First-principles data

| crystal | space group | system | functional | remark | result |
|---|---|---|---|---|---|
| indium phosphide | F-43m, #216 | ordered alloy formed by replacing 1 out of every 8 In atoms with Y, neutral In7YP8 supercell, space group F-43m, uniaxial tension along [111], all other stress components relaxed | PBEsol | - | true tensile stress at 15% strain 10.6 GPa; true tensile stress at 16% strain 10.7 GPa; true tensile stress at 17.5% strain 10.5 GPa; true tensile stress at 20% strain 7.70 GPa |
| Cu | Fm-3m | ordered alloy with La on 1 of 16 Cu sites, neutral Cu15La cell of symmetry Im-3m, in tension along [110], other stresses relaxed | PBEsol | - | true tensile stress at 6.2% strain 1.75 GPa; true tensile stress at 7.5% strain 1.55 GPa |
| CdS | F-43m | in tension along [110], other stresses relaxed | PBEsol | - | true tensile stress at 1% strain 0.51 GPa; true tensile stress at 2.5% strain 1.25 GPa; true tensile stress at 5% strain 2.41 GPa; true tensile stress at 7.5% strain 3.47 GPa; true tensile stress at 10% strain 4.42 GPa; true tensile stress at 12.5% strain 5.20 GPa |
| ZrN | Fm-3m | under a constant hydrostatic pressure of 4 GPa, in tension along [100], other stresses relaxed, stress and strain counted from the hydrostatic state | PBEsol | - | true tensile stress at 1% strain 5.38 GPa; true tensile stress at 2.5% strain 12.5 GPa; true tensile stress at 5% strain 22.0 GPa; true tensile stress at 7.5% strain 28.9 GPa |
| cubic calcium oxide | Fm-3m, #225 | under uniaxial tension along [100], all other stress components relaxed | RPBE | - | true tensile stress at 1% strain 1.39 GPa; true tensile stress at 2.5% strain 3.16 GPa; true tensile stress at 5% strain 5.40 GPa; true tensile stress at 7.5% strain 6.95 GPa |
| cubic ruthenium monosilicide | Pm-3m, #221 | under uniaxial tension along [211], all other stress components relaxed | PBEsol | past the first instability in r2SCAN | true tensile stress at 7.5% strain 16.0 GPa; true tensile stress at 10% strain 19.2 GPa; true tensile stress at 12.5% strain 21.2 GPa; true tensile stress at 15% strain 22.5 GPa; true tensile stress at 17.5% strain 23.3 GPa; true tensile stress at 20% strain 23.4 GPa |
| aluminum nitride | P6_3mc, #186 | ordered alloy formed by replacing 1 out of every 8 Al atoms with Sn, wurtzite structure, neutral Al7SnN8 supercell, space group Cm, uniaxial tension along [0001], all other stress components relaxed | r2SCAN | the cell distorts with no load, and only one orientation of that was followed | true tensile stress at 1% strain 3.10 GPa; true tensile stress at 2.5% strain 7.76 GPa; true tensile stress at 5% strain 15.2 GPa; true tensile stress at 7.5% strain 22.1 GPa; true tensile stress at 10% strain 27.6 GPa; true tensile stress at 11.2% strain 29.0 GPa |
| cubic indium arsenide | F-43m, #216 | uniaxial tension along [100] superimposed on a constant hydrostatic tensile stress of 2 GPa, other stress components relaxed, stress and strain relative to the hydrostatic state | PBEsol | - | true tensile stress at 15% strain 7.88 GPa; true tensile stress at 17.5% strain 9.02 GPa; true tensile stress at 20% strain 10.0 GPa; true tensile stress at 22.5% strain 10.9 GPa; true tensile stress at 25% strain 11.5 GPa; true tensile stress at 27.5% strain 11.9 GPa |
| hexagonal gallium(II) sulfide | P6_3/mmc, #194 | β-GaS prototype, stretched along [0001] with all other strains free to relax | rev-vdW-DF2 | - | true tensile stress at 1% strain 0.32 GPa; true tensile stress at 2.5% strain 0.71 GPa; true tensile stress at 5% strain 1.05 GPa; true tensile stress at 5.6% strain 1.12 GPa; true tensile stress at 6.2% strain 1.14 GPa; true tensile stress at 7.5% strain 1.23 GPa |
| gallium arsenide | F-43m, #216 | ordered alloy formed by replacing 1 out of every 8 Ga atoms with B, neutral Ga7BAs8 supercell, space group F-43m, uniaxial tension along [111], all other stress components relaxed | RPBE | the structure may change to another form before the highest stress | true tensile stress at 11.2% strain 6.88 GPa; true tensile stress at 12.5% strain 7.18 GPa; true tensile stress at 13.8% strain 7.51 GPa; true tensile stress at 16.2% strain 7.91 GPa |
| tungsten | Im-3m, #229 | ordered alloy formed by replacing 1 out of every 16 W atoms with Ni, neutral W15Ni supercell, space group Pm-3m, uniaxial tension along [100], transverse stresses relaxed | r2SCAN | - | true tensile stress at 13.5% strain 26.2 GPa; true tensile stress at 15% strain 25.9 GPa; true tensile stress at 17.5% strain 24.0 GPa |
| cubic silicon carbide | F-43m, #216 | one-dimensional strain normal to (111), laterally clamped | RPBE | - | true tensile stress at 1.2% strain 6.06 GPa; true tensile stress at 3% strain 14.4 GPa; true tensile stress at 6% strain 26.3 GPa; true tensile stress at 9% strain 35.3 GPa; true tensile stress at 12% strain 41.0 GPa; true tensile stress at 15% strain 42.5 GPa |
| titanium nitride | Fm-3m, #225 | ordered alloy formed by replacing 1 out of every 8 Ti atoms with Mn, neutral Ti7MnN8 cell of symmetry Fm-3m, in tension along [100], other stresses relaxed | PBEsol | - | true tensile stress at 15% strain 30.0 GPa; true tensile stress at 16.2% strain 30.2 GPa; true tensile stress at 17.5% strain 30.0 GPa; true tensile stress at 20% strain 29.3 GPa |
| cubic ruthenium | Fm-3m, #225 | under uniaxial tension along [221], all other stress components relaxed | r2SCAN | - | true tensile stress at 1% strain 5.41 GPa; true tensile stress at 2.5% strain 12.8 GPa |
| hexagonal boron nitride | P6_3mc, #186 | wurtzite-type, stretched along [2-1-10] with transverse and shear stresses relaxed to zero | r2SCAN | past the first instability in r2SCAN | true tensile stress at 17.5% strain 89.4 GPa; true tensile stress at 20% strain 92.2 GPa; true tensile stress at 22.5% strain 93.0 GPa; true tensile stress at 25% strain 92.5 GPa; true tensile stress at 27.5% strain 90.1 GPa |
| trigonal Al3Ni2 | P-3m1, #164 | D5₁₃, tension along [2-1-10] with the transverse and shear stresses relaxed to zero | RPBE | - | true tensile stress at 1% strain 1.98 GPa; true tensile stress at 2.5% strain 4.82 GPa; true tensile stress at 5% strain 9.14 GPa; true tensile stress at 7.5% strain 12.9 GPa; true tensile stress at 10% strain 16.1 GPa; true tensile stress at 12.5% strain 18.5 GPa |
| hexagonal tungsten carbide | P-6m2, #187 | WC-type phase, hydrostatically compressed to 4 GPa, then stretched along [0001], other stresses kept at their preload values, stress and strain measured from the preloaded state | r2SCAN | past the first instability in r2SCAN | true tensile stress at 30% strain 115.2 GPa; true tensile stress at 32.5% strain 113.7 GPa; true tensile stress at 35% strain 110.7 GPa |
| cubic magnesium aluminate | Fd-3m, #227 | spinel structure, uniaxial tension along [100], other stresses relaxed | r2SCAN | - | true tensile stress at 1% strain 1.74 GPa; true tensile stress at 2.5% strain 4.46 GPa; true tensile stress at 5% strain 9.07 GPa; true tensile stress at 7.5% strain 13.6 GPa; true tensile stress at 10% strain 17.5 GPa; true tensile stress at 12.5% strain 20.9 GPa |
| cubic aluminum arsenide | F-43m, #216 | one-dimensional strain normal to (110), laterally clamped | PBEsol | - | true tensile stress at 1.2% strain 1.55 GPa; true tensile stress at 3% strain 3.73 GPa; true tensile stress at 6% strain 6.91 GPa; true tensile stress at 9% strain 9.58 GPa; true tensile stress at 12% strain 11.7 GPa; true tensile stress at 15% strain 13.4 GPa |
| hexagonal germanium nitride | P6_3/m, #176 | β-Si3N4 prototype, stretched along [2-1-10] with all other strains free to relax | PBEsol | - | true tensile stress at 1% strain 2.10 GPa; true tensile stress at 2.5% strain 5.44 GPa; true tensile stress at 5% strain 11.0 GPa; true tensile stress at 7.5% strain 16.7 GPa; true tensile stress at 10% strain 22.1 GPa; true tensile stress at 12.5% strain 27.1 GPa |
| VN | Fm-3m | in tension along [111], other stresses relaxed | r2SCAN | in r2SCAN the structure is unstable, or nearly so, even before it's strained | true tensile stress at 30% strain 88.6 GPa; true tensile stress at 32.5% strain 94.4 GPa; true tensile stress at 35% strain 99.9 GPa; true tensile stress at 37.5% strain 104.8 GPa; true tensile stress at 40% strain 108.9 GPa; true tensile stress at 42.5% strain 111.9 GPa |
| cubic beryllium telluride | F-43m, #216 | under uniaxial tension along [111], all other stress components relaxed | r2SCAN | - | true tensile stress at 15% strain 9.55 GPa |
| monoclinic Sn4Ni3 | C2/m, #12 | Ni3Sn4 structure type (b < c < a, β = 105°), uniaxial-stress tensile loading along [001] | RPBE | - | true tensile stress at 1% strain 1.05 GPa; true tensile stress at 2.5% strain 2.39 GPa; true tensile stress at 5% strain 4.10 GPa; true tensile stress at 7.5% strain 5.08 GPa; true tensile stress at 8.8% strain 5.32 GPa; true tensile stress at 10% strain 5.36 GPa |
| cubic cobalt aluminide | Pm-3m, #221 | under uniaxial tension along [110], all other stress components relaxed | PBEsol | past the first instability in r2SCAN | true tensile stress at 12.5% strain 29.5 GPa; true tensile stress at 15% strain 32.6 GPa; true tensile stress at 17.5% strain 35.0 GPa; true tensile stress at 20% strain 36.6 GPa; true tensile stress at 22.5% strain 37.6 GPa; true tensile stress at 25% strain 38.0 GPa |
| Rh | Fm-3m | in uniaxial strain normal to (110), lateral lattice held | PBEsol | past the first instability in r2SCAN | true tensile stress at 12% strain 34.7 GPa; true tensile stress at 15% strain 37.0 GPa; true tensile stress at 18% strain 37.9 GPa; true tensile stress at 21% strain 37.9 GPa; true tensile stress at 24% strain 37.7 GPa; true tensile stress at 27% strain 37.7 GPa |
| hexagonal molybdenum disilicide | P6_222, #180 | C40 phase, under uniaxial tensile stress along [10-10] | r2SCAN | treated as a metal, though r2SCAN gives it a small gap | true tensile stress at 1% strain 3.82 GPa; true tensile stress at 2.5% strain 8.93 GPa; true tensile stress at 5% strain 15.6 GPa; true tensile stress at 7.5% strain 20.5 GPa; true tensile stress at 10% strain 23.8 GPa; true tensile stress at 12.5% strain 25.6 GPa |
| cubic scandium nitride | Fm-3m, #225 | under uniaxial tension along [110], all other stress components relaxed | r2SCAN | - | true tensile stress at 1% strain 3.97 GPa; true tensile stress at 2.5% strain 9.52 GPa; true tensile stress at 5% strain 17.7 GPa |
| molybdenum | Im-3m, #229 | ordered alloy formed by replacing 1 out of every 16 Mo atoms with Mn, neutral Mo15Mn supercell, space group Pm-3m, uniaxial tension along [100], transverse stresses relaxed | RPBE | - | true tensile stress at 12.5% strain 24.3 GPa; true tensile stress at 15% strain 23.4 GPa |
| tetragonal titanium aluminide | P4/mmm, #123 | L1_0 structure under a constant hydrostatic tension of 2 GPa, uniaxial tension along [001] with the other stresses relaxed, stress and strain measured from the hydrostatic state | RPBE | past the first instability in r2SCAN | true tensile stress at 5% strain 5.53 GPa; true tensile stress at 7.5% strain 8.08 GPa; true tensile stress at 10% strain 10.4 GPa; true tensile stress at 12.5% strain 12.7 GPa; true tensile stress at 15% strain 15.1 GPa; true tensile stress at 17.5% strain 17.3 GPa |
| cubic platinum | Fm-3m, #225 | under uniaxial tension along [100], all other stress components relaxed | r2SCAN | a lower, probably false magnetic state was set aside; sensitive to the electronic smearing | true tensile stress at 1% strain 1.26 GPa; true tensile stress at 2.5% strain 3.36 GPa; true tensile stress at 5% strain 6.96 GPa |
| germanium | Fd-3m, #227 | ordered alloy formed by replacing 1 out of every 16 Ge atoms with Zn, neutral Ge15Zn supercell, space group F-43m, uniaxial tension along [111], all other stress components relaxed | r2SCAN | - | true tensile stress at 15% strain 13.2 GPa; true tensile stress at 17.5% strain 13.9 GPa; true tensile stress at 20% strain 14.0 GPa; true tensile stress at 22.5% strain 13.5 GPa |
| ZrS2 | P-3m1 | 1T polytype, in tension along [0001], other stresses relaxed | optB88-vdW | - | true tensile stress at 15% strain 1.64 GPa; true tensile stress at 17.5% strain 1.58 GPa |